Calculated properties

- PaCuGeO (P4/nmm): r2SCAN LSPR quality factor −ε′/ε″ (λ = 633 nm) 0.34, absorptance averaged over the solar spectrum in the opaque limit 45 %, light transmittance τv of a 10 nm layer 31 %, hyperbolic bandwidth 0.00 eV, interband ε2 averaged over 800–2500 nm 35
- Sn3GeTe4 (P4/mmm): r2SCAN+rVV10 LSPR quality factor −ε′/ε″ (λ = 633 nm) 0.68, absorptance averaged over the solar spectrum in the opaque limit 28 %, light transmittance τv of a 10 nm layer 11 %, hyperbolic bandwidth 0.00 eV, interband ε2 averaged over 800–2500 nm 58
- Y2SeS (R3m): r2SCAN LSPR quality factor −ε′/ε″ (λ = 633 nm) 0.70, absorptance averaged over the solar spectrum in the opaque limit 47 %, light transmittance τv of a 10 nm layer 51 %, hyperbolic bandwidth 0.00 eV, interband ε2 averaged over 800–2500 nm 33
- RbTe2O6 (Fd-3m): r2SCAN LSPR quality factor −ε′/ε″ (λ = 633 nm) 0.62, absorptance averaged over the solar spectrum in the opaque limit 64 %, light transmittance τv of a 10 nm layer 96 %, interband ε2 averaged over 800–2500 nm 11
- Y4Te3 (I-43d): r2SCAN+rVV10 LSPR quality factor −ε′/ε″ (λ = 633 nm) 0.34, absorptance averaged over the solar spectrum in the opaque limit 43 %, light transmittance τv of a 10 nm layer 39 %, interband ε2 averaged over 800–2500 nm 52
- SmMgGa (P-62m): r2SCAN LSPR quality factor −ε′/ε″ (λ = 633 nm) 0.06, absorptance averaged over the solar spectrum in the opaque limit 41 %, light transmittance τv of a 10 nm layer 19 %, hyperbolic bandwidth 0.00 eV, interband ε2 averaged over 800–2500 nm 37